Calculated properties

Compound, System, Functional, Remark, Result
gaseous Fe(CO)(NO)2, name: carbonyldinitrosyliron, G0W0@ωB97X-D3(BJ)//ωB97X-D3(BJ), not checked against measurements; spin-contaminated, "ionization energy of occupied level 25, counted from the highest, degenerate levels grouped 34.9 eV; ionization energy of occupied level 26, counted from the highest, degenerate levels grouped 36.0 eV"
gaseous Co(NMe2)2, name: bis(dimethylamido)cobalt, G0W0@ωB97X-D3(BJ)//ωB97X-D3(BJ), not checked against measurements, "ionization energy of occupied level 25, counted from the highest, degenerate levels grouped 15.8 eV; ionization energy of occupied level 26, counted from the highest, degenerate levels grouped 19.7 eV; ionization energy of occupied level 27, counted from the highest, degenerate levels grouped 22.5 eV; ionization energy of occupied level 28, counted from the highest, degenerate levels grouped 26.9 eV"
gaseous Ir(C5Me5), name: (pentamethylcyclopentadienyl)iridium, G0W0@ωB97X-D3(BJ)//ωB97X-D3(BJ), not checked against measurements; a ground state's spin is unsure, "ionization energy of occupied level 25, counted from the highest, degenerate levels grouped 24.4 eV; ionization energy of occupied level 26, counted from the highest, degenerate levels grouped 27.1 eV"
gaseous RuH(iPr-amd)(CO)2, "name: dicarbonyl(N,N'-diisopropylacetamidinato)hydridoruthenium", G0W0@ωB97X-D3(BJ)//ωB97X-D3(BJ), not checked against measurements, "ionization energy of occupied level 25, counted from the highest, degenerate levels grouped 20.2 eV; ionization energy of occupied level 26, counted from the highest, degenerate levels grouped 22.3 eV; ionization energy of occupied level 27, counted from the highest, degenerate levels grouped 23.5 eV; ionization energy of occupied level 28, counted from the highest, degenerate levels grouped 25.0 eV; ionization energy of occupied level 29, counted from the highest, degenerate levels grouped 26.7 eV; ionization energy of occupied level 30, counted from the highest, degenerate levels grouped 28.9 eV"